Calculated properties

- amorphous TiO2 with 4.1 OH per nm², reaction O-H* + TiCl4 → O-TiCl3* + HCl at a full inhibitor layer of butanethiol (bound by BuSH + OH* → C4H9S* + H2O; 2.7 per nm²), less one molecule per cell,, 1.46 nm² cell, gas at 10 Pa: transition-state theory on HSE06-D3(BJ)//r2SCAN+rVV10 (remark: not checked against measurements; a higher saddle may lie on the way; an unconfirmed saddle; one patch of a glass that a learned potential made; with estimated vibrations) log10 of the net rate per site in s⁻¹, ignoring competing reactions (150 °C) 2.0, log10 of the net rate per site in s⁻¹, ignoring competing reactions (250 °C) 3.9, log10 of the net rate per site in s⁻¹, ignoring competing reactions (350 °C) 4.2
- theta-Al2O3, vacancy on the Al sublattice (V(Al)), charge +1, spin 1, on the Al site with 4 O at a mean 1.77 Å, about C1 symmetry, nucleus: Al with 5 O at 1.79 to 1.95 Å, part of the defect, 3.49 Å from the atom with the most spin: r2SCAN on HSE06 geometries (remark: the state is in doubt; the isotropic part lacks core polarization) isotropic ²⁷Al hyperfine coupling a -1.74 MHz, axial ²⁷Al hyperfine coupling b (A∥ = a + 2b) 0.51 MHz
- an extra Mg atom in amorphous Ta50Si20N30, relaxed from the largest voids, mean over sites: r²SCAN (remark: a learned potential made the glass) Bader charge of Mg (at rest) 1.62 e, Bader volume of Mg (at rest) 5.0 Å³, magnetic moment of Mg (at rest) 0.0 μB, distance from Mg to its nearest atom (at rest) 2.09 Å
- reaction IrCp(CO)2* → IrCp(CO)* + CO* on Ir(211): r2SCAN+rVV10//rev-vdW-DF2 (remark: this method puts whole depositions too far uphill; a pose with a barely broken bond is lower) reaction energy (each species adsorbed separately) -0.86 eV
- Hf0.5Zr0.5O2 in the orthorhombic Pbcn structure, clamped to the polar phase's (001) plane at 0% biaxial strain, in its own lowest orientation, one quasi-random Hf16Zr16O64 cell: HSE06 on r2SCAN+rVV10 geometries (remark: not checked against measurements) computed band gap 6.18 eV
- monoclinic Ga2O3, vacancy-mediated S diffusion on the O sublattice, path: the lowest for long-range travel along one line, charge +2: GGA-PBEsol (remark: not checked against measurements) migration barrier 1.88 eV, migration volume (positive if pressure raises the barrier) -6.0 Å³, slope of the migration barrier with tensile biaxial strain in the (001) plane 178 meV/%, slope of the migration barrier with tensile strain under uniaxial stress along [100] 167 meV/%
- H2PO4⁻-assisted hydrolysis of the Si–N bond in Si(NH2)3-NH2 (a silicon nitride cluster model) in aqueous solution, 3 further explicit waters, etchant at 1 mol/L, associative path: ωB97M-V/C-PCM//B3LYP-D4 (remark: this method missed its lab check) Gibbs energy of the seventh transition state relative to the separated reactants (Si-N breaks, 25 °C) -6.5 kJ/mol, Gibbs energy of the product complex relative to the separated reactants (25 °C) -55.1 kJ/mol
- free-standing Hf0.5Zr0.5O2 slab (parent phase: monoclinic P21/c, orientation: (001), cation layers: 6), Hf and Zr in alternate planes, at -3% biaxial strain, bare: r2SCAN+rVV10 (remark: not checked against measurements) spacing between cation layers 1 and 2 (counted from the face with the higher vacuum level) 2.715 Å, spacing between cation layers 2 and 3 (counted from the face with the higher vacuum level) 2.702 Å, spacing between cation layers 3 and 4 (counted from the face with the higher vacuum level) 2.697 Å, spacing between cation layers 4 and 5 (counted from the face with the higher vacuum level) 2.702 Å, spacing between cation layers 5 and 6 (counted from the face with the higher vacuum level) 2.705 Å
- amorphous In-Ga-Zn oxide (In:Ga:Zn = 3:1:1), Zn atom (bonded to 4 O; 2.50 Å from the defect) at interstitial H (charge -1; as a hydroxyl; nearest metals Zn at 2.5 Å, Ga at 2.5 Å, Zn at 2.5 Å, In at 2.6 Å and In at 2.8 Å): LAK on r2SCAN geometries (remark: such values missed their lab check; a learned potential made the glass; it may ionize in a larger cell; metals trap two of the electrons, and in HSE06 such forms are almost never as stable as charge +1; includes a lasting rearrangement of the glass) quadrupole coupling C_Q of ⁶⁷Zn -27.4 MHz
- a-InGaZnO4 (cooling rate 3 K/ps), Zn atom (bonded to 5 O; 2.37 Å from the defect) at interstitial H (charge +1; as a hydroxyl; nearest metals Zn at 2.4 Å, Zn at 2.4 Å, In at 2.5 Å, Ga at 2.6 Å and Ga at 2.9 Å): r²SCAN (remark: not checked against measurements; a learned potential made the glass; includes a lasting rearrangement of the glass; without the cell's charged background, about 0.2 eV higher per unit of positive charge; with the core hole its sign may differ) initial-state Zn 1s binding-energy shift (relative to its element's mean in the defect-free film) -0.01 eV, initial-state Zn 1s binding-energy shift (relative to the same atom without the defect) 0.10 eV
- gaseous CuI2, name: copper diiodide: CCSD(T)//ωB97X-D3(BJ) (remark: includes a large, rough spin-orbit shift) vertical ionization energy 8.67 eV
- surface reaction NO(ads) → N(ads) + O(ads) on Ru(0001): optB88-vdW//rev-vdW-DF2 (remark: the same calculation in rev-vdW-DF2 missed its lab check) activation barrier from the adsorbed reactant 0.90 eV
- InGaZnO4 (space group R3m) with 6.25% Sn substitution on the In sublattice (7.7×10²⁰ cm⁻³), crystal with Ga and Zn in separate layers, periodic array of neutral dopants, at the undoped r2SCAN lattice, no spin-orbit coupling: LAK on r2SCAN geometries (remark: not checked against measurements) shift of the valence band edge on doping (aligned at the host's cores) 0.007 eV, spectral weight kept by the valence band edge 100 %, share of the valence band edge on Sn 0.0 %, shift of the conduction band edge on doping (aligned at the host's cores) -0.069 eV, spectral weight kept by the conduction band edge 99 %, share of the conduction band edge on Sn 2.5 %
- amorphous HfO2 with 6.7 OH/nm², reaction [C5H13O2Si]* + Ru(tmm)(CO)3 → [C5H13O2Si]Ru(tmm)(CO)2* + CO (Ru(tmm)(CO)3 = tricarbonyl(trimethylenemethane)ruthenium) at a full inhibitor layer of trimethoxy(propyl)silane (bound by Si(nPr)(OMe)3 + H* → SiC5H13O2* + CH4O; 2.5 per nm²), less one molecule per cell,, 1.19 nm² cell: r2SCAN+rVV10 (remark: an unconfirmed saddle; one patch of a glass that a learned potential made) reacting Ru-O distance at the transition state 2.68 Å, reacting Ru-C distance at the transition state 2.66 Å
- amorphous In-Ga mixed oxide with a molar In-to-Ga ratio of 1:5, O atom (bonded to 3 Ga at 1.86 to 1.89 Å), defect-free, quenched sample 1: r2SCAN with semicore states (remark: such values missed their lab check; a learned potential made the glass) quadrupole coupling C_Q of ¹⁷O 5.00 MHz
- CaGe2Rh2 in No. 139: RPBE + Boltzmann transport (remark: the same calculation in r2SCAN missed its lab check) phonon-limited resistivity at 673 K (along a) 44.8 μΩ cm, phonon-limited resistivity at 673 K (along c) 24.7 μΩ cm, phonon-limited resistivity at 673 K (averaged over directions) 35.2 μΩ cm